Calculated properties

crystal & system & method & remark & desorption energy of the gaseous product [eV] \\
\hline
CH3-terminated Si(111) (one CH3 per top-layer Si) & etch step (*Si)3Si(CH3) + HF(g) + HF(g) → (*Si)2SiF(CH3) + *SiH + HF(g) (HF breaking the Si-Si back bond, with a second HF as the proton's relay), 1.15 nm² cell & rev-vdW-DF2//r2SCAN+rVV10 & not checked against measurements; a better way to the gas may need less & 0.29 \\
α-quartz SiO2(0001) surface with 9.7 geminal OH groups per nm² & etch step (*O)SiF3 + MeOH(g) → *OH + SiF3(OCH3)(g) (MeOH breaking the last Si-O back bond; once the site has reacted with 1 HF), 1.44 nm² cell & HSE06-D3(BJ)//r2SCAN+rVV10 with a ωB97M-V cluster correction & not checked against measurements; a better way to the gas may need less & 0.35 \\